KNaCaBr4 [Imma, #74] by r2SCAN+rVV10 → ρ_calc 2.86 g/cm3, energy relative to competing phases 74 meV atom⁻¹, cohesive energy 3.47 eV atom⁻¹